Within rev-vdW-DF2, a bilayer of H-MoSeTe (Se-Mo-Te from the bottom) in AbA AcA stacking (atomic planes listed from the bottom, A/B/C for anions and a/b/c for cations) (remark: not checked against measurements; sensitive to the choice of valence shells) is found to have a relative stacking energy (AbA BaB set to zero) of 87.99 meV per unit cell and an interlayer spacing d (between the facing atomic planes) of 3.907 Å.
Within rev-vdW-DF2, an antiparallel bilayer of H-WTe2 in AbA AcA stacking (atomic planes listed from the bottom, A/B/C for anions and a/b/c for cations) (remark: not checked against measurements; sensitive to the choice of valence shells) is found to have a relative stacking energy (AbA BaB set to zero) of 101.59 meV per unit cell and an interlayer spacing d (between the facing atomic planes) of 4.140 Å.